DFT results

At the PBE0-D3(BJ)//ωB97X-D3(BJ) level, gaseous Co(PF3)3 (name: tris(trifluorophosphine)cobalt) (remark: not checked against measurements; the double hybrid and the other functionals disagree) shows an EA_vert of 1.41 eV, an adiabatic EA of 2.16 eV and a negative-ion vertical detachment energy of 3.27 eV.

According to ωB97M-V//ωB97X-D3(BJ), gaseous NbO(OMe) (name: methoxooxoniobium) (remark: not checked against measurements; spin-contaminated) has an EA_vert of 0.91 eV.

According to B2GP-PLYP-D3(BJ)//ωB97X-D3(BJ), gaseous CoCl(CO) (name: carbonylchlorocobalt) (remark: not checked against measurements; the double hybrid and the other functionals disagree) has an EA_vert of 0.76 eV.

At the B2GP-PLYP-D3(BJ)//ωB97X-D3(BJ) level, gaseous B(CF3) (name: (trifluoromethyl)boron) (remark: not checked against measurements) shows an EA_vert of 0.82 eV, an adiabatic EA of 1.04 eV and a negative-ion vertical detachment energy of 1.23 eV.

At the B2GP-PLYP-D3(BJ)//ωB97X-D3(BJ) level, gaseous TiCl3(OiPr) (name: trichloro(isopropoxo)titanium) (remark: not checked against measurements) shows an EA_vert of 1.26 eV, an adiabatic EA of 1.94 eV and a negative-ion vertical detachment energy of 2.46 eV.

According to r²SCAN-D4//ωB97X-D3(BJ), gaseous Pd(allyl) (name: (allyl)palladium) (remark: not checked against measurements; lacks the spin-orbit correction) has an EA_vert of 0.45 eV.

At the B2GP-PLYP-D3(BJ)//ωB97X-D3(BJ) level, gaseous CuCl(NH3) (name: amminechlorocopper) (remark: not checked against measurements) shows an EA_vert of 0.26 eV, an adiabatic EA of 0.31 eV and a negative-ion vertical detachment energy of 0.30 eV.

According to B2GP-PLYP-D3(BJ)//ωB97X-D3(BJ), gaseous Ir(CO)2 (name: dicarbonyliridium) (remark: not checked against measurements; includes a large, rough spin-orbit shift) has an EA_vert of 1.52 eV.

According to CCSD(T)//ωB97X-D3(BJ), gaseous Ru(O2CH) (name: (formato)ruthenium) (remark: not checked against measurements; not a one-electron transition, so may not be a spectrum's first strong band) has an EA_vert of 1.13 eV and a negative-ion vertical detachment energy of 1.48 eV.

At the PBE0-D3(BJ)//ωB97X-D3(BJ) level, gaseous CoBr(CO)3 (name: bromotricarbonylcobalt) (remark: not checked against measurements; the double hybrid and the other functionals disagree; a ground state's spin is unsure) shows an EA_vert of 1.39 eV.

According to r²SCAN-D4//ωB97X-D3(BJ), gaseous NiCp(OH) (name: (cyclopentadienyl)(hydroxo)nickel) (remark: not checked against measurements; the double hybrid and the other functionals disagree) has an EA_vert of 0.60 eV, an adiabatic EA of 0.91 eV and a negative-ion vertical detachment energy of 1.53 eV.

According to CCSD(T)//ωB97X-D3(BJ), gaseous Ta(NtBu) (name: (tert-butylimido)tantalum) (remark: not checked against measurements; spin-contaminated) has an EA_vert of 0.35 eV, an adiabatic EA of 0.50 eV and a negative-ion vertical detachment energy of 0.53 eV.

At the CCSD(T)//ωB97X-D3(BJ) level, gaseous MoCl2Br3 (name: tribromodichloromolybdenum) (remark: not checked against measurements) shows an EA_vert of 3.53 eV, an adiabatic EA of 4.23 eV and a negative-ion vertical detachment energy of 4.24 eV.

According to ωB97M-V//ωB97X-D3(BJ), gaseous FeOCl2 (name: dichlorooxoiron) (remark: not checked against measurements) has an EA_vert of 3.73 eV and an adiabatic EA of 4.27 eV.

At the PBE0-D3(BJ)//ωB97X-D3(BJ) level, gaseous RuO3F (name: fluorotrioxoruthenium) (remark: not checked against measurements) shows an EA_vert of 3.06 eV and an adiabatic EA of 3.54 eV.

According to PBE0-D3(BJ)//ωB97X-D3(BJ), gaseous AlFCl2 (name: dichlorofluoroaluminium) (remark: not checked against measurements) has an EA_vert of 0.23 eV, an adiabatic EA of 1.33 eV and a negative-ion vertical detachment energy of 2.58 eV.

According to PBE0-D3(BJ)//ωB97X-D3(BJ), gaseous GaFI (name: fluoroiodogallium) (remark: not checked against measurements; probably a little low, as the bonds to iodine come out too short) has an EA_vert of 2.37 eV and a negative-ion vertical detachment energy of 3.31 eV.

According to CCSD(T)//ωB97X-D3(BJ), gaseous TiFCl (name: chlorofluorotitanium) (remark: not checked against measurements; spin-contaminated) has an EA_vert of 1.16 eV.

According to B2GP-PLYP-D3(BJ)//ωB97X-D3(BJ), gaseous FeI2(CO) (name: carbonyldiiodoiron) (remark: not checked against measurements; probably a little low, as the bonds to iodine come out too short) has an EA_vert of 2.34 eV.

According to B2GP-PLYP-D3(BJ)//ωB97X-D3(BJ), gaseous Ru(allyl)(CO) (name: (allyl)(carbonyl)ruthenium) (remark: not checked against measurements; an electronic state is unsure) has an EA_vert of 0.73 eV.

According to ωB97M-V//ωB97X-D3(BJ), gaseous MoO2Br (name: bromodioxomolybdenum) (remark: not checked against measurements; spin-contaminated) has an EA_vert of 2.28 eV.

At the CCSD(T)//ωB97X-D3(BJ) level, gaseous VO(NH2)3 (name: triamidooxovanadium) (remark: not checked against measurements; a large triples correction) shows an EA_vert of -0.24 eV, an adiabatic EA of 0.88 eV and a negative-ion vertical detachment energy of 1.61 eV.

At the CCSD(T)//ωB97X-D3(BJ) level, gaseous WI3 (name: tungsten triiodide) (remark: not checked against measurements; probably a little low, as the bonds to iodine come out too short) shows an EA_vert of 1.93 eV and a negative-ion vertical detachment energy of 2.63 eV.

According to r²SCAN-D4//ωB97X-D3(BJ), gaseous Ta(NH2) (name: amidotantalum) (remark: not checked against measurements) has an EA_vert of 0.20 eV, an adiabatic EA of 0.22 eV and a negative-ion vertical detachment energy of 0.29 eV.

According to r²SCAN-D4//ωB97X-D3(BJ), gaseous TiI2 (name: titanium diiodide) (remark: not checked against measurements; probably a little low, as the bonds to iodine come out too short) has an EA_vert of 1.58 eV.

According to PBE0-D3(BJ)//ωB97X-D3(BJ), gaseous Ge(O)H2 (name: dihydridooxogermanium) (remark: not checked against measurements) has an EA_vert of 0.58 eV, an adiabatic EA of 1.15 eV and a negative-ion vertical detachment energy of 1.96 eV.

According to r²SCAN-D4//ωB97X-D3(BJ), gaseous AsN (name: arsenic mononitride) (remark: not checked against measurements) has an EA_vert of 0.45 eV, an adiabatic EA of 0.61 eV and a negative-ion vertical detachment energy of 0.66 eV.

At the CCSD(T)//ωB97X-D3(BJ) level, gaseous ZrOCl (name: chlorooxozirconium) (remark: not checked against measurements; spin-contaminated) shows an EA_vert of 1.67 eV.

At the ωB97M-V//ωB97X-D3(BJ) level, gaseous FeBr2(CO) (name: dibromo(carbonyl)iron) (remark: not checked against measurements; the double hybrid and the other functionals disagree) shows an EA_vert of 1.84 eV.

At the ωB97M-V//ωB97X-D3(BJ) level, gaseous ScI (name: scandium monoiodide) (remark: not checked against measurements; a ground state's spin is unsure; probably a little low, as the bonds to iodine come out too short) shows an EA_vert of 1.23 eV.

At the PBE0-D3(BJ)//ωB97X-D3(BJ) level, gaseous WI5 (name: tungsten pentaiodide) (remark: not checked against measurements; probably a little low, as the bonds to iodine come out too short) shows an EA_vert of 3.08 eV and a negative-ion vertical detachment energy of 3.41 eV.

At the ωB97M-V//ωB97X-D3(BJ) level, gaseous AlH2Br (name: bromodihydridoaluminium) (remark: not checked against measurements) shows an EA_vert of 0.10 eV, an adiabatic EA of 0.60 eV and a negative-ion vertical detachment energy of 1.49 eV.